Calculated properties

Al3 Ru2 (101) surface (space group I4/mmm, no. 139), 12.0-Å-thick slab | mTASK | workfunction: 3.22 eV
Mo3 W5 (110) surface (space group P4/mmm, no. 123), 8.9-Å-thick slab | PBEsol | workfunction: 4.85 eV
MgZrPd2 (space group Fm-3m), (110) surface, 9.2 Å film | r²SCAN | workfunction: 3.92 eV
Co2 Fe1 Ni2 (110) surface (space group I4mm, no. 107), 5.2-Å-thick slab | HSE06 | workfunction: 4.38 eV
Co2 Pt1, (001) surface slab, approximately 11 Å thick, with Rh on the outermost Co sites | PBEsol | workfunction: 5.30 eV
C1 N1 O2 Sc4 (100) surface (space group I4/mmm, no. 139), 6.7-Å-thick slab | PBEsol (remark: doubtful) | workfunction: 2.50 eV
B1 Pd2 (110) surface (space group Pnnm, no. 58), 13.8-Å-thick slab | PBEsol | workfunction: 4.46 eV
Co2 Ir1 Ni1, (11-20) surface slab, approximately 8 Å thick, with Rh on the outermost Co sites | HSE06 (remark: doubtful) | workfunction: 4.50 eV
Bi1 Ir1 Sc1 (110) surface (space group F-43m, no. 216), 6.8-Å-thick slab | PBEsol | workfunction: 3.99 eV
V2GaC (space group R-3m), (11-20) surface, 7.3 Å film | r²SCAN | workfunction: 3.86 eV
Ag1 Au1 Ge2 La1 (100) surface (space group I-4m2, no. 119), 8.7-Å-thick slab | PBEsol+D3(BJ) | workfunction: 3.80 eV
Mo4 Nb1 W2 (110) surface (space group I4mm, no. 107), 11.1-Å-thick slab | HISS | workfunction: 4.66 eV